DFT results

HfNb2P [Cmcm], (010) surface, 9.8 Å film / HSE06 / density of states within about 0.2 eV of the Fermi level: 0.596 states/eV per atom
La3Ga2Ge4, (001) film, about 8 Å thick (on the ordered crystal's own axes) / PBEsol / density of states within about 0.2 eV of the Fermi level: 0.485 states/eV per atom
PtTa₈(0 0 1) surface [Fmmm], d_slab = 20.5 Å / HSE06 / density of states within about 0.2 eV of the Fermi level: 0.696 states/eV per atom
BCoLaN(1 0 0) surface [P4/nmm], d_slab = 5.5 Å / HSE06 / density of states within about 0.2 eV of the Fermi level: 0.206 states/eV per atom
Mn₂NPY(1 0 0) surface [Cmcm], d_slab = 7.1 Å / SOGGA / density of states within about 0.2 eV of the Fermi level: 0.814 states/eV per atom / spin polarisation near the Fermi level: 15.47 % / largest spin moment on one atom: 3.045 μB
Nb₃Ru, (010) slab, ~9 Å slab cut parallel to {110} of the cubic parent structure, with Mo occupying the outermost Nb sites / PBEsol (remark: doubtful) / density of states within about 0.2 eV of the Fermi level: 1.045 states/eV per atom
Sr2Pt2Al3 [C2/m] / PBEsol / density of states within about 0.2 eV of the Fermi level: 0.410 states/eV per atom
Pt₄Rh₄W(1 0 0) surface [I4/mmm], d_slab = 8.2 Å / rMS-RPBEl / density of states within about 0.2 eV of the Fermi level: 1.497 states/eV per atom
Co₄Ti₅W(1 0 1) surface [P4/mmm], d_slab = 11.8 Å / vdW-DF / density of states within about 0.2 eV of the Fermi level: 1.256 states/eV per atom
Fe₂Ge₂Th [I4/mmm] / rVV10 / density of states within about 0.2 eV of the Fermi level: 0.659 states/eV per atom
Pt₃Rh₂(1 1 0) surface [I4/mmm], d_slab = 3.9 Å / r²SCAN (remark: doubtful) / density of states within about 0.2 eV of the Fermi level: 1.478 states/eV per atom
AsCNbTi [P6̄m2] / PBEsol / density of states within about 0.2 eV of the Fermi level: 0.331 states/eV per atom / shear modulus (Hill average): 127.6 GPa / Young's modulus (Hill average): 317.0 GPa / elastic constant C11: 328.2 GPa / elastic constant C12: 126.5 GPa / elastic constant C13: 147.1 GPa
Al₃NiRh₂(1 1 0) surface [P4/mmm], d_slab = 6.3 Å / HSE06 / density of states within about 0.2 eV of the Fermi level: 0.257 states/eV per atom
AlNZr₂(112̄0) surface [R3̄m], d_slab = 9.6 Å / r2SCAN+rVV10 / density of states within about 0.2 eV of the Fermi level: 0.434 states/eV per atom
Ge₃LaPt [I4mm] / r2SCAN+SOC / density of states within about 0.2 eV of the Fermi level: 0.249 states/eV per atom
Hf₂MoN₂Ti [Amm2] / PBEsol / density of states within about 0.2 eV of the Fermi level: 0.544 states/eV per atom
Co₃Cu₃Ni(0 1 0) surface [Imm2], d_slab = 3.5 Å / PBEsol / density of states within about 0.2 eV of the Fermi level: 0.958 states/eV per atom / spin polarisation near the Fermi level: -65.56 % / largest spin moment on one atom: 1.847 μB
ordered Ta₀.₂Nb₀.₈(0 0 1) surface [I4/m], d_slab = 4.9 Å / r²SCAN / density of states within about 0.2 eV of the Fermi level: 0.844 states/eV per atom
Ag₂BaGe₂(1 0 0) surface [I4/mmm], d_slab = 4.6 Å / HSE06 / density of states within about 0.2 eV of the Fermi level: 0.565 states/eV per atom
AsNZr₂, (110) slab, ~8 Å slab cut parallel to {100} of the cubic parent structure, with P occupying the outermost As sites / AM05 (remark: doubtful) / density of states within about 0.2 eV of the Fermi level: 0.464 states/eV per atom
Au₂Cu₃In(101̄0) surface [P6̄2m], d_slab = 4.2 Å / r²SCAN (remark: doubtful) / density of states within about 0.2 eV of the Fermi level: 0.252 states/eV per atom
AgCa₂(1 0 0) surface [I4/mmm], d_slab = 9.2 Å / HSE06 (remark: doubtful) / density of states within about 0.2 eV of the Fermi level: 0.702 states/eV per atom
Ag₂LaZn₂, (100) slab, ca. 8 Å thick, in the ordered crystal's own setting / r²SCAN / density of states within about 0.2 eV of the Fermi level: 0.569 states/eV per atom
Al₃CoCu₂Hf₂Zr(0 1 0) surface [Amm2], d_slab = 11.1 Å / HSE06 / density of states within about 0.2 eV of the Fermi level: 0.472 states/eV per atom